Computed values

At the HISS level, Nb5Cu4Si4 in I4/m shows a density of states within about 0.4 eV of the Fermi energy of 0.229 states/eV per atom.
At the HISS level, Zn_{Al} in Hf2AlGe4 in P-4m2 (25% Zn) shows a density of states within about 0.4 eV of the Fermi energy of 0.235 states/eV per atom.